HfGeO4 (No. 88), +2.4% biaxial strain parallel to (110) / MN12-L / median of the optical transition energies 10.30 eV
AlAsSiS (No. 156), -1% biaxial strain parallel to (0001) / HSE06+BSE / median of the optical transition energies 4.851 eV
Mg3SnSi2O8 (No. 12) / Hartree-Fock / median of the optical transition energies 17.50 eV
Mg2Zn2S2TeSe (No. 6), cell parameters taken from Mg2Cd2S2TeSe / HSE06+BSE / median of the optical transition energies 4.885 eV
Cu2B2S3Se (No. 7) / mBJ / median of the optical transition energies 6.349 eV
K5H4Br (No. 166) / DFT-r2SCAN / median of the optical transition energies 7.772 eV
SrSbAsO6 (P-31m) / HSEsol / median of the optical transition energies 11.64 eV
SrO2 (Pnma), -0.8% biaxial strain in the (001) plane / DFT-r2SCAN / median of the optical transition energies 10.09 eV / mean in-plane stress σ∥ (positive = tensile) -0.732 GPa
Ba3SnO4 (No. 38) / Hartree-Fock / median of the optical transition energies 15.05 eV
orthorhombic CsPbBr3, uniaxial ε_[010] = -2.4%, ε⊥ = 0 / MGGAC / median of the optical transition energies 7.170 eV
Lu2O3 (No. 63) / TASK / median of the optical transition energies 10.90 eV
HfOI2 (No. 160) / TASK / median of the optical transition energies 6.511 eV